alpha-quartz SiO2, P on the Si site next to C on the O site (PSi–CO), lowest-energy structure taken separately for each charge by r2SCAN (remark: not checked against measurements) → ΔV_rel (q = +1, EF = EV) -0.2 Å^3, relaxation volume ΔV_rel of the +1 charge state, Fermi energy at the conduction band edge 14.7 Å^3
m-HfO2, W on the Hf site next to Mg on the Hf site (WHf–MgHf), lowest-energy structure taken separately for each charge by HSE06 (remark: not checked against measurements) → ΔV_rel (q = -2, EF = EV) -1.3 Å^3, relaxation volume ΔV_rel of the -2 charge state, Fermi energy at the conduction band edge -1.4 Å^3
sapphire (Al2O3), Ge on the Al site next to Ca on the Al site (GeAl–CaAl), lowest-energy structure taken separately for each charge by HSE06 (remark: not checked against measurements) → ΔV_rel (q = +1, EF = EV) 13.7 Å^3, relaxation volume ΔV_rel of the +1 charge state, Fermi energy at the conduction band edge 21.9 Å^3
4H-SiC [P63mc], Be on Si's site next to S on C's site, in its lowest form at each charge by r2SCAN (remark: not checked against measurements) → relaxation volume in charge state 0 6.8 Å^3, dE_f/dε for biaxial strain in the (001) plane, tension positive, q = 0 -174 meV/%, strain derivative of the defect formation energy for uniaxial stress along [100] (tensile strain positive), charge state 0, minimum over defect orientations -75 meV/%, dE_f/dε for uniaxial stress ∥ [100] (ε > 0 in tension, q = 0, max. over orientations) -67 meV/%
monoclinic ZrO2 [#14], interstitial Co (Co_i), most stable configuration on the diffusion path by PBEsol (remark: a rival form or path lies close; not checked against measurements) → ΔV_rel (q = +3, EF = EV) 4.8 Å^3, relaxation volume ΔV_rel of the +3 charge state, Fermi energy at the conduction band edge 7.7 Å^3
sphalerite (ZnS), interstitial Ag (Ag_i), most stable configuration on the diffusion path by HSE06 (remark: a rival form or path lies close; not checked against measurements) → ΔV_rel (q = +1, EF = EV) 19.3 Å^3, relaxation volume ΔV_rel of the +1 charge state, Fermi energy at the conduction band edge 29.4 Å^3
zinc-blende GaP [F-43m], Te on P's site next to a vacancy of Ga, in its lowest form at each charge by HSE06 (remark: the spin is unsure; not checked against measurements) → relaxation volume in charge state 0 4.0 Å^3, (dE_f/dε_∥)_min over orientations, (001) biaxial strain, tension positive, q = 0 -55 meV/%, upper bound over defect orientations of the formation energy change per unit tensile biaxial strain in the (001) plane, defect charge 0 -10 meV/%, strain derivative of the defect formation energy for uniaxial stress along [110] (tensile strain positive), charge state 0, minimum over defect orientations -42 meV/%, dE_f/dε for uniaxial stress ∥ [110] (ε > 0 in tension, q = 0, max. over orientations) 3 meV/%
fluorite CaF2, vacancy on the F sublattice next to La on the Ca site (VF–LaCa), lowest-energy structure taken separately for each charge by HSE06 (remark: not checked against measurements) → ΔV_rel (q = +1, EF = EV) 9.9 Å^3, relaxation volume ΔV_rel of the +1 charge state, Fermi energy at the conduction band edge 22.1 Å^3
w-AlN, interstitial H next to Hf on the Al site (H_i–Hf_Al), lowest-energy structure taken separately for each charge by r2SCAN (remark: the pair may not be bound; not checked against measurements) → ΔV_rel (q = +2, EF = EV) 10.4 Å^3, relaxation volume ΔV_rel of the +2 charge state, Fermi energy at the conduction band edge 23.9 Å^3, strain derivative of the defect formation energy, dE_f/dε, for biaxial tension in the (001) plane, q = +2, EF at the VBM -56 meV/%, minimum ∂E_form/∂ε over orientations, uniaxial tension along [100] with lateral relaxation, charge state +2, Fermi level at Ev -25 meV/%, maximum strain derivative of the defect formation energy over orientations, uniaxial tension along [100], charge state +2, Fermi level at the VBM -18 meV/%
diamond cubic Si [#227], substitutional Sn next to substitutional Pt (SnSi–PtSi), lowest-energy structure taken separately for each charge by HSE06 → ΔV_rel (q = -1, EF = EV) 9.8 Å^3, relaxation volume ΔV_rel of the -1 charge state, Fermi energy at the conduction band edge 12.6 Å^3, (dE_f/dε_∥)_min over orientations, (001) biaxial strain, tension positive, q = -1, EF = E_VBM -134 meV/%, maximum dE_f/dε over defect orientations for biaxial tensile strain in the (001) plane, q = -1, EF at the VBM -46 meV/%, minimum ∂E_form/∂ε over orientations, uniaxial tension along [110] with lateral relaxation, charge state -1, Fermi level at Ev -134 meV/%, maximum strain derivative of the defect formation energy over orientations, uniaxial tension along [110], charge state -1, Fermi level at the VBM 9 meV/%
cubic Y2O3 [#206], Hf on the Y site next to F on the O site (HfY–FO), lowest-energy structure taken separately for each charge by DD-r²SCAN (remark: not checked against measurements) → ΔV_rel (q = -1, EF = EV) 2.9 Å^3, relaxation volume ΔV_rel of the -1 charge state, Fermi energy at the conduction band edge -1.8 Å^3
AlTi [#123], interstitial He (He_i), He at its preferred site, with 1 Ti and 4 Al in its coordination shell by r2SCAN (remark: run without spin, though r2SCAN would give the crystal moments; rough, from a coarse k-mesh) → relaxation volume ΔV_rel 8.5 Å^3
α-quartz GeO2, N on the O site next to Hf on the Ge site (NO–HfGe), lowest-energy structure taken separately for each charge by DD-r²SCAN (remark: the pair may not be bound; not checked against measurements) → ΔV_rel (q = -1, EF = EV) 19.6 Å^3, relaxation volume ΔV_rel of the -1 charge state, Fermi energy at the conduction band edge 12.0 Å^3, strain derivative of the defect formation energy, dE_f/dε, for biaxial tension in the (001) plane, q = -1, EF at the VBM -70 meV/%, minimum ∂E_form/∂ε over orientations, uniaxial tension along [100] with lateral relaxation, charge state -1, Fermi level at Ev -57 meV/%, maximum strain derivative of the defect formation energy over orientations, uniaxial tension along [100], charge state -1, Fermi level at the VBM 16 meV/%
wurtzite GaN [#186], Mn on the Ga site next to B on the Ga site (MnGa–BGa), lowest-energy structure taken separately for each charge by r2SCAN (remark: not checked against measurements) → ΔV_rel (q = -1, EF = EV) -9.4 Å^3, relaxation volume ΔV_rel of the -1 charge state, Fermi energy at the conduction band edge -15.2 Å^3, strain derivative of the defect formation energy, dE_f/dε, for biaxial tension in the (001) plane, q = -1, EF at the VBM 196 meV/%, minimum ∂E_form/∂ε over orientations, uniaxial tension along [100] with lateral relaxation, charge state -1, Fermi level at Ev 44 meV/%, maximum strain derivative of the defect formation energy over orientations, uniaxial tension along [100], charge state -1, Fermi level at the VBM 80 meV/%
zinc blende ZnSe, Li on the Zn site (LiZn), lowest-energy structure taken separately for each charge by HSE06 (remark: not checked against measurements) → ΔV_rel (q = -1, EF = EV) -1.2 Å^3, relaxation volume ΔV_rel of the -1 charge state, Fermi energy at the conduction band edge -12.7 Å^3, strain derivative of the defect formation energy, dE_f/dε, for biaxial tension in the (001) plane, q = -1, EF at the VBM 4 meV/%, slope of defect formation energy vs. tensile strain, uniaxial stress along [110], charge -1, Fermi level at the valence band edge 2 meV/%
AlCo [#221], one Ar atom captured by the Al monovacancy, Ar coordinated by 8 Co and 6 Al by r2SCAN (remark: run without spin, though r2SCAN would give the crystal moments; rough, from a coarse k-mesh) → relaxation volume ΔV_rel 10.3 Å^3